DFT results

compound  case  method  remark  result
amorphous In-Ga-Zn oxide (In:Ga:Zn = 1:2:1)  O atom (bonded to 1 In, 1 Ga and 2 Zn; 2.54 Å from the defect) at an O vacancy holding one H (charge -1; as H on metal; the missing O was bonded to 1 In, 1 Ga and 1 Zn; nearest metals Ga at 1.8 Å, Zn at 2.1 Å, In at 2.6 Å, Zn at 3.0 Å and Ga at 3.2 Å)  HSE06 on r²SCAN geometries  such values missed their lab check; a learned potential made the glass; it may ionize in a larger cell; metals trap two of the electrons, and in HSE06 such forms are almost never as stable as charge +1; the sign means little, as η is near 1  ¹⁷O quadrupole coupling constant (C_Q) -3.57 MHz
non-crystalline Ga-Zn oxide of metal composition Ga:Zn = 1:5  O atom (bonded to 4 Zn; 2.74 Å from the defect) at an O vacancy holding one H (charge -1; as H on metal; the missing O was bonded to 4 Zn; nearest metals Zn at 1.6 Å, Zn at 1.8 Å, Zn at 1.8 Å, Zn at 2.5 Å and Zn at 3.4 Å)  LAK on r²SCAN geometries  such values missed their lab check; a learned potential made the glass; metals trap two of the electrons, and in HSE06 such forms are almost never as stable as charge +1  ¹⁷O quadrupole coupling constant (C_Q) -2.82 MHz
non-crystalline Ga-Zn oxide of metal composition Ga:Zn = 1:1  O atom (neighbours Ga at 1.82 Å (which has 4 O), Ga at 1.84 Å (4 O), Zn at 2.01 Å (4 O); 2.84 Å from the defect) at an O vacancy holding one H (charge +1; as H on metal; the missing O was bonded to 2 Ga and 1 Zn; nearest metals Ga at 1.8 Å, Zn at 2.0 Å, Ga at 2.8 Å, Ga at 3.5 Å and Ga at 3.6 Å)  DFT-r2SCAN  such values missed their lab check; a learned potential made the glass; the sign means little, as η is near 1  ¹⁷O quadrupole coupling constant (C_Q) -3.80 MHz; η (EFG) 0.97
amorphous In-Ga-Zn-O (In:Ga:Zn = 4:1:1)  O atom (bonded to 4 In; 2.76 Å from the defect) at an O vacancy (charge 0; the missing O was bonded to 3 In; nearest metals In at 1.5 Å, In at 2.3 Å, In at 2.8 Å, In at 3.8 Å and In at 3.9 Å)  DFT-r2SCAN  such values missed their lab check; a learned potential made the glass; includes a lasting rearrangement of the glass; the sign means little, as η is near 1  ¹⁷O quadrupole coupling constant (C_Q) -2.15 MHz; η (EFG) 0.91
amorphous In-Ga-Zn oxide (In:Ga:Zn = 2:1:3)  O atom (bonded to 2 In and 1 Ga; 2.81 Å from the defect) at an O vacancy holding one H (charge +1; as H on metal; the missing O was bonded to 2 In and 2 Zn; nearest metals Zn at 2.0 Å, In at 2.3 Å, In at 2.3 Å, Zn at 3.0 Å and Zn at 3.1 Å)  DFT-r2SCAN  such values missed their lab check; a learned potential made the glass  ¹⁷O quadrupole coupling constant (C_Q) 3.79 MHz; η (EFG) 0.24
non-crystalline Ga-Zn oxide of metal composition Ga:Zn = 2:1  O atom (neighbours Ga at 1.83 Å (which has 4 O), Ga at 1.87 Å (4 O), Zn at 1.94 Å (3 O); 2.61 Å from the defect) at interstitial H (charge -1; as H on metal; nearest metals Zn at 1.6 Å, Zn at 1.7 Å, Zn at 2.8 Å, Ga at 3.0 Å and Zn at 3.1 Å)  LAK on r²SCAN geometries  such values missed their lab check; a learned potential made the glass; usually not the lowest form at this charge  ¹⁷O quadrupole coupling constant (C_Q) 4.92 MHz; η (EFG) 0.23
non-crystalline In-Ga oxide of metal composition In:Ga = 1:5  O atom (bonded to 1 In and 2 Ga; 3.74 Å from the defect) at interstitial H (charge +1; as a hydroxyl; nearest metals Ga at 2.4 Å, Ga at 2.6 Å, Ga at 2.9 Å, Ga at 2.9 Å and In at 3.1 Å)  LAK on r²SCAN geometries  such values missed their lab check; a learned potential made the glass; includes a lasting rearrangement of the glass  ¹⁷O quadrupole coupling constant (C_Q) 4.47 MHz
amorphous In-Ga-Zn-O (In:Ga:Zn = 2:3:1)  O atom (neighbours Ga at 1.87 Å (which has 4 O), Zn at 1.89 Å (4 O), In at 2.15 Å (6 O), In at 2.20 Å (6 O); 3.97 Å from the defect) at an O vacancy (charge 0; the missing O was bonded to 1 In and 2 Ga; nearest metals In at 1.3 Å, Ga at 1.8 Å, Ga at 2.4 Å, In at 3.3 Å and Zn at 3.5 Å)  LAK on r²SCAN geometries  such values missed their lab check; a learned potential made the glass; the sign means little, as η is near 1  ¹⁷O quadrupole coupling constant (C_Q) 1.04 MHz; η (EFG) 0.87